DFT results

HSE06 gives Al2N3H3 [No. 44] a magnetic moment per atom of 0.0 μB/atom.
r2SCAN predicts that NaAl(CO3)2 [No. 148] has a magnetic moment per atom of 0.0 μB/atom.